Computed values

AgCu3Bi3 intermetallic in I4mm, #107 by MACE-MPA-0 (machine-learned potential) => volume 22 A^3/atom
NbSBr2 in C2 by LDA => E_form -1.1 eV per atom
CaPdP (calcium palladium phosphide) in P6_3/mmc, #194 by PET-OMat-S (machine-learned potential) => volume 20 A^3/atom
LaMnGe (lanthanum manganese germanide) in P4/nmm, #129 by r²SCAN (remark: doubtful: it relaxed to a cell whose proportions differ from the given one's by over 8%) => magnetic moment per atom 1.3 μB/atom